DFT results

* Si2S3 in P-31m, no. 162: LAK (remark: doubtful: it includes the strain energy of another functional's geometry) heat of formation -0.29 eV per atom
* Sr2CuMn3P4 in P-4m2: PET-OMat-S (machine-learned potential) heat of formation -0.56 eV per atom
* Rb2K2Zn2SiGe in Cm, no. 8, 67% unlike-species pairs, Cm ordering: DFT-PBEsol heat of formation -0.05 eV per atom
* MgZn2S3 in P-3m1, no. 164: DFT (r2SCAN) heat of formation -1.00 eV per atom
* YFe in P6_3/mmc, no. 194: hybrid DFT (HSE06) heat of formation 0.65 eV per atom
* Ru6Ga5P in Immm, no. 71: PET-OMat-S (machine-learned potential) heat of formation -0.31 eV per atom
* Ag3SCl2 in Immm, no. 71: hybrid DFT (HSE06) (remark: doubtful: it includes the strain energy of another functional's geometry) heat of formation -0.29 eV per atom
* KCaSbCl6 in P312, no. 149: PET-OMat-S (machine-learned potential) heat of formation -1.84 eV per atom
* Hg2Mg5S4Se3 in R3m, no. 160: PET-MAD-S 1.6+D3(BJ) (machine-learned potential) heat of formation -1.21 eV per atom
* MnAu8Cu2 in C2/m, no. 12: PET-OMat-S (machine-learned potential) heat of formation -0.06 eV per atom
* Ca4AgPd3Zn2 in C2, no. 5: r2SCAN+rVV10 heat of formation -0.57 eV per atom
* TaCo2Al5 in I4/mmm, no. 139: AM05 (remark: doubtful: it includes the strain energy of another functional's geometry) heat of formation -0.46 eV per atom
* Ga7N2P2Sb3 in R3m, no. 160: DFT (r2SCAN) heat of formation -0.05 eV per atom
* Ca2Pd3AgSn4 in P-4m2, no. 115: MACE-MPA-0 (machine-learned potential) heat of formation -0.58 eV per atom
* LaY2RhPd2Al3 in Amm2, no. 38: DFT (LDA) heat of formation -0.86 eV per atom
* PbSrPBr in R3m: PET-OMat-S (machine-learned potential) heat of formation -1.16 eV per atom
* UFe2In in Fm-3m, no. 225: MACE-MPA-0 (machine-learned potential) heat of formation 0.14 eV per atom
* HfTiAsB in P6_3mc, no. 186: PET-MAD-S 1.6 (machine-learned potential) heat of formation -0.90 eV per atom
* Ti2Fe7 in Fmmm, no. 69: DFT-PBEsol heat of formation -0.18 eV per atom
* NbGe2O6 in P-31m, no. 162: WC (remark: doubtful: it includes the strain energy of another functional's geometry) heat of formation -1.93 eV per atom
* C20H28S4 in P-1, no. 2: rVV10 (remark: doubtful: the cell isn't fully relaxed) heat of formation -0.12 eV per atom
* Mg3CdZn2S6 in Cm, no. 8: r2SCAN+rVV10 (remark: doubtful: it includes the strain energy of another functional's geometry) heat of formation -1.31 eV per atom
* NbSn2S6 in P-31m, no. 162: vdW-DF heat of formation -0.78 eV per atom
* La2PAs in Imma, no. 74: BEEF-vdW (remark: doubtful: it includes the strain energy of another functional's geometry) heat of formation -1.57 eV per atom
* HfZn in P4/nmm, no. 129: SevenNet-l3i5 (machine-learned potential) (remark: doubtful: it relaxed to a cell whose proportions differ from the given one's by over 8%) heat of formation -0.13 eV per atom
* Ca2Pd4As3Sb in P-4m2: DFT-PBEsol heat of formation -0.73 eV per atom
* Sn6NO in R-3: DFT-PBEsol heat of formation 0.04 eV per atom
* TaPt2 in Immm, no. 71: rSCAN (remark: doubtful: it includes the strain energy of another functional's geometry) heat of formation -0.79 eV per atom
* LiScNiSi in F-43m, no. 216: DFT-PBEsol heat of formation -0.69 eV per atom
* BaYAlO4 in Imma, no. 74: SevenNet-0 (machine-learned potential) heat of formation -2.89 eV per atom
* Sc4Sb2PSe in P4/mmm, no. 123: PET-OMAD-S (machine-learned potential) heat of formation -1.26 eV per atom
* Ge2Sb2Se5 in P-3m1, no. 164, 43% unlike-species pairs, P-3m1 ordering: r2SCAN+rVV10 heat of formation -0.22 eV per atom